Compound; Symmetry; Functional; Remark; Result
MnCoSi; P-62m; r2SCAN; -; "absorption cross section per particle volume (C_abs/V) for a small sphere immersed in water, 400 to 700 nm 11 μm²/μm³; absorption cross section per particle volume (C_abs/V) for a small sphere immersed in water, 700 to 1350 nm 3.8 μm²/μm³"
Ni4 P4 V5; I4/m, tetragonal; r2SCAN; -; "average Bader volume of V 9.9 Å³; average Bader volume of Ni 10.4 Å³; average Bader volume of P 14.9 Å³"
H2 O6 P2 Zr1; P-3, trigonal; r2SCAN+rVV10; -; "size of the H NMR quadrupolar coupling CQ 0.120 MHz; highest H NQR frequency 0.090 MHz; electric field gradient Vzz at P -3.20 ×10²¹ V/m²; electric field gradient asymmetry η at the phosphorus nucleus 0.00; electric field gradient Vzz at O 8.65 ×10²¹ V/m²; electric field gradient asymmetry η at the oxygen nucleus 0.07"
Co1 Mg1 O6 Te1; P-31c, trigonal; r2SCAN+U; -; "size of the Co NMR quadrupolar coupling CQ 138 MHz; highest Co NQR frequency 29.6 MHz; electric field gradient Vzz at Te 5.27 ×10²¹ V/m²; electric field gradient asymmetry η at the tellurium nucleus 0.00; electric field gradient Vzz at O -12.4 ×10²¹ V/m²; electric field gradient asymmetry η at the oxygen nucleus 0.49"
Ga1 Nb5 P2; I4/mcm, tetragonal; r2SCAN; -; "average Bader volume of Nb 15.3 Å³; average Bader volume of Ga 18.4 Å³; average Bader volume of P 16.4 Å³"
Ge1 I3 Rb1; Pnma, orthorhombic; r2SCAN+rVV10; -; "average Bader volume of Rb 29.0 Å³; average Bader volume of Ge 19.8 Å³; average Bader volume of I 47.1 Å³"
HfCr6Ga6; Imm2; r2SCAN; -; "Cr–Cr nearest-neighbor distance 2.41 Å; minimum Cr–Ga interatomic distance 2.59 Å; minimum Hf–Ga interatomic distance 2.86 Å"
Bi5 In1 Ti3; P6/mmm, hexagonal; r2SCAN+rVV10; elastically unstable; ρ 8.59 g/cc